First-principles data

Task: estimate the DFT-PBEsol result for Al1 P5 Y4 (space group I4/m).
Answer: volume 21.0 Å³/atom

Task: estimate the DFT-r2SCAN result for CaOsN3 (space group Cmcm).
Answer: ρ 6.578 g cm⁻³, mean nearest-neighbour (NN) spacing 1.731 angstrom, length of lattice vector a 3.929 angstrom, b-axis length 12.14 angstrom, lattice parameter c 5.764 angstrom and ⟨dNN⟩ (Os site, 4-fold coordination) 1.918 angstrom

Task: estimate the DFT-HSE06 result for C1 O8 Si3 (space group C2).
Answer: theoretical lowest direct bandgap 7.997 eV

Q: What does r2SCAN+rVV10 give for Mg4 Pb1 Pd6 Sn1 (space group C2/m)?
A: The formation enthalpy is -0.63 eV atom⁻¹.

Task: estimate the DFT-PBEsol result for Ag1 Te2 Zn1 (space group I4̄2d) (uniaxially strained by +3% along [110]).
Answer: density of electronic states g(E) within roughly 0.2 eV on either side of the Fermi level 0.624 states/eV per atom, strain energy per atom 2.141 meV atom⁻¹ and stress along the uniaxial loading direction (positive for tension) 0.970 GPa

Q: What does r2SCAN+D3(BJ) give for ordered Bi₂S₀.₅Te₂.₅ (space group Cm)?
A: The volume is 33.6 Å³/atom.

Q: What does HSE06+D3 give for C34H44 (space group P-1) (at 4.5 GPa)?
A: The electron effective mass m* is 1.91 m0.

Q: What does mBEEF give for 2H-tantalum disulphide ((0001)-plane biaxial strain: +1%)?
A: The theoretical band-gap energy is 0.00 eV.

Task: estimate the PET-OMAD-S+D3(BJ) (machine-learned potential) result for 2H-barium nickel trioxide (space group P6₃/mmc) ((112̄0)-plane biaxial strain: +2%).
Answer: strain energy per atom 6.469 meV atom⁻¹ and average in-plane normal stress (+ tensile, − compressive) 4.002 GPa

Task: estimate the DFT-PBEsol result for MgHg4S4Se (space group Imm2).
Answer: B0 58 GPa

Q: What does SOGGA11 give for Co2 Cu3 Ni1 Sn2 (space group Pm) (uniaxially strained by -0.5% along [001])?
A: The density of electronic states g(E) within roughly 0.2 eV on either side of the Fermi level is 0.792 states/eV per atom, the spin polarisation in the vicinity of the Fermi level is -31.55 % and the highest spin moment of any atom is 0.813 μB.

Task: estimate the SevenNet-l3i5 (machine-learned potential) result for Ta6 W1 (space group C2/m).
Answer: Voigt–Reuss–Hill shear modulus 31.25 GPa, Young's modulus (Voigt–Reuss–Hill average) 89.21 GPa, ν_VRH 0.427, speed of sound (longitudinal, polycrystalline) 3.838 km s⁻¹, aggregate shear-wave velocity VS 1.368 km s⁻¹ and Debye temperature from elastic wave velocities 176.5 K

Task: estimate the DFT-HSE06 result for Cd1 Se3 Te2 Zn4 (space group Cm) ((001) in-plane biaxial strain of +1.6%, no out-of-plane cell relaxation).
Answer: mean nearest-neighbour (NN) spacing 2.559 angstrom, distance from selenium to the closest atom in its first coordination shell 2.506 angstrom and maximum distance from Se to its first-shell neighbors 2.664 angstrom

Task: estimate the DFT-PBEsol result for copper manganite (space group Fd3̄m) (moments at tetrahedral angles).
Answer: density of electronic states g(E) within roughly 0.4 eV on either side of the Fermi level 0.658 states/eV per atom, highest spin moment of any atom 2.423 μB and energy relative to the ferromagnetically initialized state 99.07 meV per Mn atom

Task: estimate the HSE06+D3 result for C₈H₆O₄S₂W (space group P1̄) (at p = 2 GPa).
Answer: theoretical lowest direct bandgap 2.388 eV and harmonic average of the effective mass of holes over crystal directions 3.087 m0

Q: What does DFT-r2SCAN give for Na2MnSnS4 (space group I-4) (on the lattice of Na2MnSnSe4)?
A: The highest spin moment of any atom is 4.409 μB and the median optical transition energy is 5.946 eV.